Computed values

Calculations on a Pb3CdS4(100) slab (Imm2) (8.1 Å film) with DFT-r2SCAN yield an E_surf of 0.26 J/m².
With rVV10, we obtain for a TiRhCoSn(110) slab (F-43m) (6.5 Å film) (remark: not the ground state; doubtful: it includes the strain energy of another functional's geometry) an E_surf of 1.47 J/m².
Calculations on a WRu2(001) slab (I4_1/amd) (17.6 Å film) with WC (remark: doubtful: it includes the strain energy of another functional's geometry) yield an E_surf of 3.64 J/m².
With DFT (LDA), we obtain for a ScZn2Ga2(100) slab (I4/mmm) (3.9 Å film) (remark: doubtful: it includes the strain energy of another functional's geometry) an E_surf of 1.34 J/m².
With PET-OMAD-S (machine-learned potential), we obtain for an AlBN2(11-20) slab (R3m) (8.5 Å film) an E_surf of 1.26 J/m².
With DFT-r2SCAN, we obtain for a Pb2SnS3(100) slab (Imm2) (8.3 Å film) an E_surf of 0.22 J/m².
With EAM (force field), we obtain for a Fe2CoNi2(10-11) slab (R-3m) (4.3 Å film) an E_surf of 1.93 J/m².
With DFT (LDA), we obtain for the (10-10) surface of CeAgPb (P63mc) (4.2 Å film) (remark: doubtful: it includes the strain energy of another functional's geometry) an E_surf of 1.24 J/m².
With DFT-PBEsol, we obtain for an ordered Sr0.5Ca0.5Ga(110) slab (Amm2) (9.1 Å film) an E_surf of 0.70 J/m².
With DFT-PBEsol, we obtain for a LaIrAl(010) slab (Pnma) (6.4 Å film) an E_surf of 1.34 J/m².
With SevenNet-l3i5+D3(BJ) (machine-learned potential), we obtain for a M-DyNbO4(010) slab (5.5 Å film) an E_surf of 1.35 J/m².
Calculations on the (001) surface of Au2Ag8In (C2/m) (6.2 Å film) with DFT-HSE06 (remark: doubtful: it includes the strain energy of another functional's geometry) yield an E_surf of 1.01 J/m².
With DFT-HSE06, we obtain for a Sr2ZnGeN(010) slab (P2_1/m) (3.8 Å film) (remark: doubtful: it includes the strain energy of another functional's geometry) an E_surf of 0.61 J/m².
Calculations on a Nb6CP2(110) slab (C2/m) (9.5 Å film) with DFT-HSE06 (remark: doubtful: it includes the strain energy of another functional's geometry) yield an E_surf of 2.88 J/m².
Calculations on the (110) surface of CuIrS2 (P21/m) (12.2 Å film) with PBEsol+U (remark: doubtful: it includes the strain energy of another functional's geometry) yield an E_surf of 0.98 J/m².
With DFT-PBEsol, we obtain for a ScPdNiGa(110) slab (F-43m) (6.5 Å film) an E_surf of 1.43 J/m².